Calculated properties

Calculations on intermetallic TaTiRu3Co3 (space group P4mm, #99) with r2SCAN meta-GGA yield a ρ_ph(300 K) in the ab plane of 36.37 micro-ohm cm, a 300 K lattice-scattering resistivity along c of 56.71 micro-ohm cm, an e-ph coupling constant of 0.751 and an electronic MFP λ_e (T = 300 K) of 2.685 nm.

With r2SCAN meta-GGA, we obtain for intermetallic Pt3Pd2Cu (space group P-3m1, #164) a ρ_ph(300 K) in the ab plane of 9.538 micro-ohm cm, a 300 K lattice-scattering resistivity along c of 16.23 micro-ohm cm, an e-ph coupling constant of 0.380 and an electronic MFP λ_e (T = 300 K) of 7.250 nm.